First-principles data

| formula | symmetry | system | method | result |
|---|---|---|---|---|
| trigonal Na3RhCl6 | P-31c | 300 K | r²SCAN | phonon thermal conductivity 0.95 W/mK; lattice contribution to thermal conductivity in the isotopically pure limit 0.95 W/mK; phonon thermal conductivity κ_ph in grains of size 100 nm 0.79 W/mK; lattice thermal diffusivity 0.59 mm²/s; isochoric heat capacity Cv 1.61 MJ/(m³ K); heat-capacity-weighted phonon–phonon linewidth in per cent of frequency 5.5 |
| trigonal CaPtGeO6 | P-31c | 300 K | r²SCAN | a-axis lattice thermal conductivity 12 W/mK; κ_L along b 12 W/mK; c-axis phonon thermal conductivity k_ph 3.9 W/mK |